rev-vdW-DF2 run on SiH_ads → H_ads + Si_ads on Si-precovered Mo(110), with 14.3 × 10^14 Si atoms/cm² already on the surface, 1.12 nm² cell (remark: this method missed its lab check on clean surfaces' barriers; the surface itself rearranges; the layer rearranges into a higher form than its reference, and a lower one may exist) finished: reverse barrier height, E_b,rev, from products at infinite separation on the surface = 0.59 eV